Simulation summary

| Crystal | Space group | System | Method | Theoretical forbidden gap width at the crystal surface [eV] |
|---|---|---|---|---|
| triclinic C2H4CuN8O2(100) slab | P-1 | top layer H, then 2 N | r2SCAN+rVV10 | 1.58 |
| Gd2S3-type Y2O3(100) slab | - | top layer O, then 2 O | DFT (r2SCAN) | 3.18 |
| monoclinic Sr2GeO4(010) slab | P21/c | top layer a half layer of Sr, then O | DFT (r2SCAN) | 3.75 |
| NH4NaSO4·2H2O | P212121 | (100) surface, ending in O (out of NaO) over half a plane of H, Na (out of NaO), O, NH3SO, H2O3, 2 H, 2 H, H2O3, NH3SO, O, NaO, 2 H, NaO and O | r2SCAN+rVV10 | 4.95 |